First-principles data

dissociation step *CH3NC(CH3)(O)O → *CH3C(O)O + *CH3N on the (111) facet of Cu by harmonic transition-state theory on rev-vdW-DF2 (remark: this method missed its lab check on barriers) → log10 of the forward rate constant in s⁻¹ (200 °C) 9.3, log10 of the forward rate constant in s⁻¹ (300 °C) 10.0, log10 of the forward rate constant in s⁻¹ (400 °C) 10.5, log10 of the backward rate constant in s⁻¹ (300 °C, per site at unit coverages) -3.0
a-InGaZnO4 cooled at a rate of 270 × 10¹² K/s, O atom (bonded to 2 In and 2 Zn; 3.53 Å from the defect) at interstitial H (charge +1; as a hydroxyl; nearest metals Zn at 2.5 Å, In at 2.8 Å, In at 2.8 Å, Ga at 3.0 Å and In at 3.1 Å) by HSE06 on r2SCAN geometries (remark: such values missed their lab check; a learned potential made the glass) → quadrupole coupling C_Q of ¹⁷O 3.23 MHz
the reaction CN* → C* + N* on Al-terminated RuAl(100) by rev-vdW-DF2 → C-N distance in the transition state (breaking bond) 2.14 Å, magnitude of the transition state's imaginary frequency (rigid slab) 418 cm-1, net Bader charge on the adsorbate in the transition state -3.20 e, zero-point correction to the forward barrier -0.03 eV
Si-N bond breaking in silicon nitride (modeled by the cluster Si(NHSiH3)2(OH)-NHSiH3) by an aqueous HF/HOAc etchant, associative mechanism, 3 additional explicit waters, preformed etchant complex at 1 mol/L by LC-ωPBE-D3(BJ)/SMD//B3LYP-D4 (remark: this method missed its lab check) → Gibbs energy of the reactant complex relative to the separated reactants (25 °C) 18.3 kJ/mol, Gibbs energy of the first transition state relative to the separated reactants (Si-F forms, 25 °C) 36.9 kJ/mol, Gibbs energy of the intermediate relative to the separated reactants (adduct, 25 °C) -6.0 kJ/mol, Gibbs energy of the second transition state relative to the separated reactants (Si-N breaks, 25 °C) 1.4 kJ/mol, Gibbs energy of the product complex relative to the separated reactants (25 °C) -21.9 kJ/mol
alpha-germanium, Cr(Ge), defect charge -1, spin moment 3 μB, concentration 1·10²⁰ cm⁻³, neglecting scattering by free electrons and holes by PBEsol (partly with r2SCAN force constants) + T-matrix and Boltzmann transport (remark: the same calculation in r2SCAN missed its lab check on dopants that give free carriers; leaves out scattering by the defect's spin or reorientation; from a small supercell, whose images affect the defect strongly; the host's gap nearly or wholly closes in this functional) → lattice thermal conductivity at 300 K (free paths limited by boundaries to 20 nm) 5.51 W/(m K), lattice thermal conductivity at 300 K (free paths limited by boundaries to 100 nm) 9.42 W/(m K), lattice thermal conductivity at 300 K (free paths limited by boundaries to 1000 nm) 13.0 W/(m K)
otherwise H-covered Si(110), band of the umbrella of GeH3 bonded to Ge (one mode per cell) at the reacting site before the step GeH3* → GeH* + H2(g) (at two bonded surface atoms (Ge-GeH3 and Ge-H)), 1.3 nm² cell by PBEsol → harmonic wavenumber 735 cm-1
gaseous MoBr(CO)2, name: bromodicarbonylmolybdenum by binary-encounter-Bethe (BEB) theory on Hartree-Fock orbitals with an ωB97M-V threshold (remark: not checked against measurements; Hartree-Fock's electronic state may differ from DFT's; a ground state's spin is unsure) → peak total electron-impact ionization cross section 13.6 Å², electron energy at the peak of the ionization cross section 77 eV
α-cristobalite SiO2(101) with a surface fluorine density of 4.9 nm⁻², etch step (*O)3SiF + H2O(g) → (*O)2SiF(OH) + *OH (H2O breaking the Si-O back bond), A_cell = 1.63 nm² by transition-state theory on HSE06-D3(BJ)//r2SCAN+rVV10 with a ωB97M-V cluster correction (remark: r2SCAN+rVV10 missed its lab check on barriers) → log10 of the rate of crossing the barrier in s⁻¹ (from the gas at 1 Torr, per free site, 25 °C) -15.6, log10 of the rate of crossing the barrier in s⁻¹ (from the gas at 1 Torr, per free site, 250 °C) -8.0, log10 of the rate of crossing the barrier in s⁻¹ (from the gas at 1 Torr, per free site, 600 °C) -3.8, log10 of the rate constant of crossing the barrier in s⁻¹ (from the adsorbed state, 25 °C) -10.2, log10 of the rate constant of crossing the barrier in s⁻¹ (from the adsorbed state, 250 °C) -1.0
gaseous OsS, name: osmium monosulfide by binary-encounter-Bethe (BEB) theory on Hartree-Fock orbitals with an ωB97M-V threshold (remark: not checked against measurements; Hartree-Fock's electronic state may differ from DFT's) → electron-impact ionization rate coefficient (Maxwellian electrons, kT = 2 eV) 6e-16 m³/s, electron-impact ionization rate coefficient (Maxwellian electrons, kT = 3 eV) 3.9e-15 m³/s, electron-impact ionization rate coefficient (Maxwellian electrons, kT = 5 eV) 2e-14 m³/s, electron-impact ionization rate coefficient (Maxwellian electrons, kT = 10 eV) 8.5e-14 m³/s
the aqueous cleavage of the Si-O bond of SiF3-OSi(OH)3 (a cluster model of SiO2) by water (helped by NH4⁺), 3 further explicit waters, etchant at 1 mol/L, associative path by LC-ωPBE-D3(BJ)/SMD//B3LYP-D4 (remark: this method missed its lab check) → Gibbs energy of the third intermediate relative to the separated reactants (adduct, 25 °C) 28.8 kJ/mol, Gibbs energy of the fourth transition state relative to the separated reactants (Si-O breaks, 25 °C) 43.2 kJ/mol, Gibbs energy of the product complex relative to the separated reactants (25 °C) 32.4 kJ/mol
amorphous In2O3, O atom (bonded to 4 In; 3.92 Å from the defect) at interstitial H (charge +1; as a hydroxyl; nearest metals In at 2.5 Å, In at 2.6 Å, In at 2.9 Å, In at 3.1 Å and In at 3.3 Å) by r2SCAN (remark: such values missed their lab check; a learned potential made the glass; the structure isn't a minimum in HSE06) → quadrupole coupling C_Q of ¹⁷O 2.19 MHz, field-gradient asymmetry η 0.19
amorphous Si3N4 with surface densities of 4.3 NH2 and 4.3 NH per nm², reaction CF3COOH → O2CCF3* + H* (opening one of the surface's Si-N bonds), 1.16 nm² supercell, gas pressure 10 Pa by transition-state theory on optB88-vdW//r2SCAN+rVV10 (remark: r2SCAN+rVV10 missed its lab check on sticking probabilities; its edge-sharing tetrahedra may be unusually reactive; one patch of a glass that a learned potential made; the slab has a lower form; with estimated vibrations) → Arrhenius activation energy of the reaction from the adsorbed state (250 °C) 0.08 eV, log10 of the rate constant of the reaction from the adsorbed state in s⁻¹ (250 °C) 11.8, log10 of the reverse rate constant in s⁻¹ (250 °C) 7.1, log10 of the forward rate per site in s⁻¹, ignoring the reverse reaction (250 °C) 4.3
entrance-channel complex of the protolysis TiF4(g) + (CH3)3CNH2(g) → Ti((CH3)3CNH)F3(g) + HF(g), spin multiplicity 1 by ωB97X-D3(BJ) → H-F distance (bond that the reaction forms) 2.47 Å, H-F Mayer bond order (bond that the reaction forms) 0.00
4H-SiC:As (P63mc, 0.781% of Si sites, [As] = 3.8×10²⁰ cm⁻³), r2SCAN cell dimensions of the dopant-free crystal, periodic neutral dopants, k site 4-fold coordinated by C, local point group 3m, spin-orbit effects excluded by TASK on r2SCAN geometries (remark: the same calculation in HSE06 missed its lab check; another form is close in energy, and other methods may prefer it) → optical effective mass along c (undoped host with as many electrons in rigid bands) 0.404 m_e, optical effective mass perpendicular to c (undoped host with as many electrons in rigid bands) 0.384 m_e
alpha-aluminium oxide (R-3c), Rh(Al) by DD-RSH-CAM → distance from the Rh atom to its nearest neighbour, O (charge +1) 1.93 Å, displacement of the Rh atom from the lattice site (charge +1) 0.06 Å, distance from the Rh atom to its nearest neighbour, O (charge 0) 1.99 Å, displacement of the Rh atom from the lattice site (charge 0) 0.07 Å, distance from the Rh atom to its nearest neighbour, O (charge -1) 2.03 Å, displacement of the Rh atom from the lattice site (charge -1) 0.02 Å
the aqueous conversion of [Mn(C2H3O2)(H2O)4]⁺ (distorted octahedral, sextet, ligand bound by 2 carboxyl O) to [Mn(C2H3O2)(H2O)3]⁺ (trigonal bipyramidal, sextet, ligand bound by 2 carboxyl O), balanced by liquid water; ligand, in any protonation state: acetate by ωB97M-V/SMD//B3LYP-D4 with no outer waters (remark: not checked against measurements) → standard Gibbs energy change at 25 °C 16.9 kJ/mol
hexagonal gallium(III) nitride, N(Ga), charge +1, spin 1/2, about C3v symmetry, nucleus: Ga with 4 N at 1.95 to 1.97 Å, 5.57 Å from the atom with the most spin by r2SCAN on HSE06 geometries (remark: the isotropic part lacks core polarization; in a test radical the isotropic part was over 25% off the all-electron value) → isotropic ⁶⁹Ga hyperfine coupling a -4.13 MHz, axial ⁶⁹Ga hyperfine coupling b (A∥ = a + 2b) 0.21 MHz
free-standing Hf0.5Zr0.5O2 slab (parent phase: antipolar orthorhombic Pbca, orientation: (211), cation layers: 5), 10.0 x 5.2 x 5.1 Å reference cell for hkl, interleaved Hf and Zr planes, top and bottom surfaces each with 8 H2O adsorbed per 90 Å² cell by r2SCAN+rVV10 (remark: not checked against measurements; some molecules are loosely bound and turn easily; sensitive to the arrangement of H) → mean bond length of OH bound to 2 cations (at the face with the higher vacuum level) 2.15 Å, mean Bader charge of OH bound to 2 cations (at the face with the higher vacuum level) -0.69 e, mean bond length of OH bound to 3 cations (at the face with the higher vacuum level) 2.27 Å, mean Bader charge of OH bound to 3 cations (at the face with the higher vacuum level) -0.70 e, mean Bader charge of H2O bound to no cations (at the face with the higher vacuum level) 0.00 e, mean bond length of H2O bound to 1 cation (at the face with the higher vacuum level) 2.28 Å
the aqueous cleavage of the Si-O bond of SiF3-OSi(OH)3 (a cluster model of SiO2) by water (helped by F⁻), 3 further explicit waters, etchant at 1 mol/L, associative path by LC-ωPBE-D3(BJ)/SMD//B3LYP-D4 (remark: this method missed its lab check) → Gibbs energy of the reactant complex relative to the separated reactants (25 °C) 9.1 kJ/mol, Gibbs energy of the first transition state relative to the separated reactants (Si-O forms and 2 H transfers, 25 °C) 30.8 kJ/mol, Gibbs energy of the intermediate relative to the separated reactants (adduct, 25 °C) -26.8 kJ/mol, Gibbs energy of the product complex relative to the separated reactants (25 °C) -18.0 kJ/mol
an extra F atom in amorphous Ta36Si14N50, mean over cells, no tunneling by r2SCAN + harmonic transition-state theory (remark: not checked against measurements; a cell of the glass isn't fully settled; for H in metallic glasses such barriers are mostly above the measured ones; a learned potential made the glass; may be off by several orders of magnitude) → log10 of the diffusivity in m²/s (25 °C) -52.7, log10 of the diffusivity in m²/s (100 °C) -43.4, log10 of the diffusivity in m²/s (400 °C) -27.0
SiCl4 adsorbate on a clean TiN(100) substrate, molecular adsorbate, areal density 0.86 nm⁻² by r2SCAN+rVV10 (remark: this method missed its lab check; at best metastable, as a reacted form is lower in r2SCAN+rVV10) → adsorption energy (negative if bound) -2.17 eV
CrB-type HfAl, r2SCAN cell and atomic positions, with b > c > a by r2SCAN+SOC → mean Fermi velocity 5.89 ×10⁵ m/s
gas-phase reaction MoOF4 + Si(CH3)(OSiH3)3 → MoO(CH3)F3 + SiF(OSiH3)3, second reactant: a molecular model of a methyl; surface modeled: a low-k organosilicate by ωB97X-D3(BJ) → Mo-F distance (reacting bond in the first reactant) 1.84 Å, Mo-F Mayer bond order (reacting bond in the first reactant) 0.90, Hirshfeld charge on the Mo in the first reactant 1.13 e, Si-C distance (reacting bond in the second reactant) 1.84 Å, Si-C Mayer bond order (reacting bond in the second reactant) 1.22, Hirshfeld charge on the Si at the reaction site in the second reactant 0.57 e
lanthanum and silicon co-doped monoclinic ZrO2 (P21/c) on 6.25% and 3.12% of cation sites respectively, with 1.56% of O sites vacant for charge compensation, stress-free, Zr29La2SiO63 SQS supercell, one configuration by HSE06 (remark: not checked against measurements) → calculated band gap (counting any defect levels) 5.5 eV